Calculated properties

Formula & Symmetry & Case & Functional & Remark & Harm. freq. [cm-1] \\
\hline
clean (0001) surface of ruthenium & - & band of the skeletal bend at CH bonded to two C and Ru (mixed with the bend of CH bonded to two C and Ru; skeletal bend at Ru bonded to two C and 9 Ru; the higher in wavenumber of 2 such; one mode per cell) at the reacting site before the step C5H5* + H* → CpH (earlier: CpH dissociates at a bond to H), 1.0 nm² cell & r²SCAN+rVV10 & such values missed their lab check in r2SCAN+rVV10 & 781 \\
β-gallium oxide & C2/m, No. 12 & C–C defect pair (C_O–C_O), charge +1, at a 3-fold site of O, Ci symmetry, local vibrational mode: the only one, mainly a stretch of C-C & RPBE at r²SCAN's lattice & its lab check passed, but had no case like this & 1609 \\